Simulation summary

r2SCAN on HSE06 geometries run on wurtzite AlN, Ti dopant on an Al site adjacent to an interstitial H atom, charge -2, spin 1, about Cs symmetry, nucleus: N with 3 Al at 1.81 to 1.84 Å and 1 Ti at 2.19 Å, 2.19 Å from the atom with the most spin finished: ¹⁴N nuclear quadrupole coupling constant = -0.24 MHz, Voronoi atomic spin population ρ = 0.051 electrons